Computed values

When gold monosulfide (space group C2/m) is calculated with r²SCAN+rVV10, the formation enthalpy is -0.09 eV per atom.